DFT results

FeBi2SnO6 (P21/c), (010) surface, 12.0 Å film; HSE12s; electron affinity: 2.87 eV
orthorhombic YScInN<sub>3</sub> (Pmmn, orthorhombic), (010)-oriented surface, t<sub>film</sub> = 11.8 Å; LDA; electron affinity: 3.22 eV
CdHgTe<sub>2</sub>, film with its surfaces parallel to the (001) planes, around 12 Å in thickness, indices relative to the ordered structure's axes, outermost Te exchanged for Se; optB86b-vdW; electron affinity: 4.41 eV
rhombohedral Y<sub>2</sub>ScAlO<sub>6</sub> (R-3, rhombohedral), (11-20)-oriented surface, t<sub>film</sub> = 8.2 Å; HSE03; electron affinity: 2.01 eV
orthorhombic SnGe (Pmma, orthorhombic), (001)-oriented surface, 12.3 Å film with H-terminated surfaces; HSE06; electron affinity: 4.33 eV
monoclinic BiAs<sub>3</sub>Se<sub>6</sub> (P2<sub>1</sub>/m, monoclinic), (100)-oriented surface, t<sub>film</sub> = 21.9 Å; EV93; electron affinity: 4.32 eV
trigonal Ca<sub>2</sub>CdO<sub>3</sub> (P-3m1, trigonal), (10-10)-oriented surface, t<sub>film</sub> = 8.8 Å; LDA; electron affinity: 2.55 eV
orthorhombic SrScAgSSe<sub>2</sub> (Cmcm, orthorhombic), (110)-oriented surface, t<sub>film</sub> = 7.7 Å; HISS; electron affinity: 2.59 eV
orthorhombic Ge<sub>2</sub>Si (Cmc2<sub>1</sub>, orthorhombic), (110)-oriented surface, 11.8 Å film with H-terminated surfaces; r2SCAN; electron affinity: 3.35 eV
wolframite-type FeVO4 (P2/c), (001) surface, 9.5 Å film; r2SCAN (remark: not the ground state); electron affinity: 5.77 eV
tetragonal Na<sub>2</sub>LiPSe<sub>4</sub> (I-4, tetragonal), (100)-oriented surface, t<sub>film</sub> = 3.6 Å; PBEsol; electron affinity: 3.45 eV
orthorhombic YCoSn (Pnma, orthorhombic), (100)-oriented surface, t<sub>film</sub> = 3.6 Å; HSE06; electron affinity: 3.21 eV
monoclinic Hg<sub>2</sub>Zn<sub>2</sub>S<sub>3</sub>Se (Cm, monoclinic), (010)-oriented surface, t<sub>film</sub> = 4.0 Å; PBEsol; electron affinity: 3.85 eV
monoclinic MgBe<sub>2</sub>S<sub>3</sub> (Cc, monoclinic), (010)-oriented surface, t<sub>film</sub> = 10.9 Å; PBEsol; electron affinity: 2.93 eV
monoclinic PbCd<sub>3</sub>S<sub>4</sub> (Cm, monoclinic), (010)-oriented surface, t<sub>film</sub> = 6.3 Å; r2SCAN; electron affinity: 3.39 eV
rutile (titanium dioxide), (001)-oriented surface, t<sub>film</sub> = 4.4 Å; PBEsol; electron affinity: 4.02 eV [measured: TiO2 (rutile, P42/mnm): electron affinity = 4 eV (single crystal, vacuum-reduced n-type, derived using Au work function 4.9 eV, Au Schottky barrier height)]